Crystal & Space group & Case & Theory & Remark & Formation enthalpy [eV] \\
\hline
Zr3Ti2N5 & I4/mmm & neutral Zr-on-Ti antisite, 50-atom cell, from the pure elements & PET-OMat-S (machine-learned potential) & - & -0.29 \\
tetragonal ordered Sn0.4Si0.6 & I-4m2 & neutral Sn-on-Si antisite (site 2 of 3), Si-rich environment, 30 atoms per supercell & GGA-PBEsol & - & -0.36 \\
trigonal In3Se2S & P3m1 & neutral Se-on-S antisite (site 2 of 2), 36-atom cell, μi = μi(pure element) & r²SCAN+D3(BJ)-ATM & - & 0.14 \\
Bi3InSb2Te9 & - & neutral Te vacancy defect (site 2 of 9) in a sheet, 30-atom cell, μi = μi(pure element) & MS1 & doubtful: it includes the strain energy of another functional's geometry & 1.51 \\
monoclinic NaAlSe2 & C2/m & neutral Al vacancy defect, 32-atom cell, μi = μi(pure element) & PET-OMat-S (machine-learned potential) & - & 4.41 \\
In2Ga2PSb3 & P3m1 & neutral P interstitial, 32-atom cell, from the pure elements & MS0 & doubtful: it includes the strain energy of another functional's geometry & 2.18 \\
tetragonal SrAg3Ga & I4mm & neutral Ga vacancy defect, 25-atom cell, μi = μi(pure element) & LDA & doubtful: it includes the strain energy of another functional's geometry & 0.65 \\
monoclinic NaTi5Se8 & C2/m & neutral Ti vacancy defect (site 3 of 3), 28-atom cell, μi = μi(pure element) & r²SCAN & - & 2.31 \\
hexagonal Mg15Si & P-6m2 & neutral Mg vacancy defect (site 3 of 5), Si-rich environment, 48 atoms per supercell & OFR2 & doubtful: it includes the strain energy of another functional's geometry & 0.83 \\
BaSr2Ca4 & P3m1 & neutral Ba vacancy, 28-atom cell, from the pure elements & r²SCAN & - & 0.86 \\
tetragonal MnRh2In & P4/mmm & neutral In-on-Rh antisite, referenced to the elemental phases, 32 atoms per supercell, biaxial ε∥ = -1% in (001) & r²SCAN & - & 1.39 \\
RuPtGa2 & P4/mmm & neutral Ga-on-Ru antisite, 32-atom cell, from the pure elements & r²SCAN & - & 2.46 \\
orthorhombic YRhPt & Imma & neutral Rh-on-Pt antisite, 36-atom cell, μi = μi(pure element) & PET-OMat-S (machine-learned potential) & - & 0.56 \\
tetragonal Zr2TiIn & P4/mmm & neutral Ti vacancy defect, 32-atom cell, μi = μi(pure element) & GGA-PBEsol & - & 1.69 \\
tetragonal PdRh2S4 & I41/amd & neutral Rh vacancy defect, 28-atom cell, μi = μi(pure element) & PET-MAD-S 1.6 (machine-learned potential) & - & 3.44 \\
hexagonal In3As2Sb & P63mc & neutral As vacancy defect (site 1 of 2), 36-atom cell, μi = μi(pure element) & GGA-PBEsol & - & 1.94 \\
WMo2Ru5 & Fmm2 & neutral W vacancy, 32-atom cell, from the pure elements & r²SCAN & - & 3.07 \\
tetragonal RuCuAl3 & I4mm & neutral Ru-on-Cu antisite, 25-atom cell, μi = μi(pure element) & r²SCAN & - & -1.76 \\
trigonal SnGeSiO6 & P312 & neutral Li at an interstitial site, 27-atom cell, μi = μi(pure element) & MACE-MPA-0+D3(BJ) (machine-learned potential) & - & -1.10 \\
tetragonal Y8Si5As & I-4 & neutral Y vacancy defect (site 1 of 2), 28-atom cell, μi = μi(pure element) & HSE & doubtful: it includes the strain energy of another functional's geometry & 2.91 \\
ZrMo2Se4Te2 & - & neutral Mo vacancy (next to 3 Se and 3 Te) in a sheet, 27-atom cell, from the pure elements & GGA-PBEsol & - & 3.20 \\
rhombohedral Nb4GaC2 & R-3m & neutral Nb vacancy defect (site 2 of 2), 28-atom cell, μi = μi(pure element) & r²SCAN+SOC & - & 3.26 \\
La2PTe & R3m & neutral Te interstitial, 28-atom cell, from the pure elements & PET-OMAD-S (machine-learned potential) & - & 0.38 \\
tetragonal Pd12In3Sb & P4/mmm & neutral H at an interstitial site, 32-atom cell, μi = μi(pure element) & OFR2 & doubtful: it includes the strain energy of another functional's geometry & -0.37 \\
tetragonal AuCu3 & I4/mmm & neutral Au vacancy defect, Cu-rich environment, 32 atoms per supercell & PET-MAD-S 1.6 (machine-learned potential) & - & 1.62 \\
monoclinic Sn5Ge7 & P2 & neutral Sn vacancy defect (site 2 of 4), Sn-rich environment, 24 atoms per supercell & HSE & doubtful: it includes the strain energy of another functional's geometry & 2.87 \\
orthorhombic Ca4Cu3Al & Pmm2 & neutral Al vacancy defect, 32-atom cell, μi = μi(pure element) & HSE & doubtful: it includes the strain energy of another functional's geometry & 0.59 \\
SnGe5Si8 & Cm & neutral Ge vacancy (next to 3 Si and 1 Sn), 42-atom cell, from the pure elements & HSE & doubtful: it includes the strain energy of another functional's geometry & 2.42 \\
monoclinic InAl5Sb6 & Pm & neutral Sb-on-Al antisite (site 5 of 5), 24-atom cell, μi = μi(pure element) & LDA & doubtful: it includes the strain energy of another functional's geometry & 1.52 \\
orthorhombic ordered YGa0.75Al0.25 & Pmm2 & neutral native Al interstitial, 32-atom cell, μi = μi(pure element) & HSE & doubtful: it includes the strain energy of another functional's geometry & 0.83 \\
tetragonal HfGeO4 & P4/nbm & neutral O vacancy defect, 48-atom cell, μi = μi(pure element) & HSE & doubtful: it includes the strain energy of another functional's geometry & 4.33 \\
orthorhombic Zn6S5Se & C222 & neutral S vacancy defect (site 1 of 3), 24-atom cell, μi = μi(pure element) & PBEsol+D3 & doubtful: it includes the strain energy of another functional's geometry & 5.07 \\